- amorphous In-Zn oxide (In:Zn = 1:3), Zn atom (neighbours O at 1.89, 1.99, 2.00 and 2.02 Å; nearest metal Zn at 2.61 Å; 3.93 Å from the defect) at interstitial H (charge +1; as a hydroxyl; nearest metals Zn at 2.5 Å, In at 2.6 Å, Zn at 2.6 Å, Zn at 2.6 Å and Zn at 2.6 Å): r2SCAN (remark: such values missed their lab check; a learned potential made the glass) nuclear quadrupole coupling constant C_Q of ⁶⁷Zn -17.1 MHz, EFG asymmetry parameter η 0.69
- gaseous RhH(CH3O)Cp(CO): ωB97X-D3(BJ) electric dipole moment 3.45 D
- SiH3SiH2SiH2 dissociation into SiH2SiH2 and SiH3 on the Ni-terminated (100) surface of δ-Ni2Si (lattice axes b < a < c): RPBE//rev-vdW-DF2 (remark: not checked against measurements; an adsorbate has partly split) reaction energy E_rxn, non-interacting separate adsorbates -0.49 eV
- CF3 on an isolated monolayer of MoS2, coverage 0.72 per nm², intact: ωB97M-V//r2SCAN+rVV10 (remark: not checked against measurements) adsorption energy E_ads (negative = exothermic) -0.24 eV
- surface decomposition of HCO* to CH* + O* on the Al termination of RuAl(100): r2SCAN+rVV10//rev-vdW-DF2 (remark: not checked against measurements) reaction energy E_rxn, non-interacting separate adsorbates -0.54 eV
- [Ni(C5H7O2)(OH)(H2O)3]⁰(aq), octahedral, triplet, ligand bound by 2 carbonyl O; ligand, in any protonation state: acetylacetonate: B3LYP-D4/C-PCM with no outer waters largest harmonic vibrational wave number ν̃ 3831 cm-1
- amorphous Ga-Zn oxide (Ga:Zn = 1:5), O atom (bonded to 4 Zn at 1.97 to 2.03 Å), defect-free, quenched sample 1: r2SCAN (remark: such values missed their lab check; a learned potential made the glass) ¹⁷O quadrupole coupling constant (C_Q) 3.87 MHz, EFG asymmetry parameter η 0.31
- dissociative electron attachment to gas-phase SnF(OH) yielding Sn(OH)⁻ + F: CCSD(T)//ωB97X-D3(BJ) (remark: not checked against measurements) 0 K thermochemical threshold energy 4.48 eV
- a-Ta2O5 slab with 4.7 surface OH per nm², reaction O-H* + MoO2(acac)2 → O-MoO2(acac)* + Hacac (MoO2(acac)2 = bis(acetylacetonato)dioxomolybdenum), 1.27 nm² cell, gas at 10 Pa: transition-state theory on HSE06-D3(BJ)//r2SCAN+rVV10 (remark: r2SCAN+rVV10 missed its lab check on sticking probabilities; a higher saddle may lie on the way; a lower path may exist; one patch of a glass that a learned potential made; the slab has a lower form) Arrhenius activation energy at 250 °C, relative to the adsorbed state 0.10 eV, log k (base 10, k in s⁻¹) for the surface reaction from the adsorbed state at 250 °C 11.8, log10(k_rev/s⁻¹) at 250 °C 8.7, base-10 logarithm of the reactive sticking coefficient, 250 °C 0.0
- SiH3N(CH3)2 on W(110): rev-vdW-DF2 (remark: this method missed its lab check on binding energies) harmonic Gibbs free energy of adsorption at 10 Pa and 200 °C -1.83 eV, harmonic Gibbs free energy of adsorption at 10 Pa and 300 °C -1.52 eV, harmonic Gibbs free energy of adsorption at 10 Pa and 400 °C -1.22 eV
- TaTiN2 [I4_1/amd], Cu-for-N substitution, an ordered alloy: RPBE on r2SCAN geometries (remark: not checked against measurements) defect formation energy of dissolved Cu, chemical potentials set by bulk Cu and N2 4.91 eV
- 5-coordinated surface site of GaF3 (01-12), reaction Ga* + 3 F* + SiCl4(g) → Ga vacancy + GaF2Cl(g) + SiFCl3(g) at a top Ga atom (originally bonded to 5 F), 2.01 nm² cell: rev-vdW-DF2//r2SCAN+rVV10 (remark: r2SCAN+rVV10 missed its lab check on which materials etch) ΔE_rxn per atom removed (overall reaction) 2.85 eV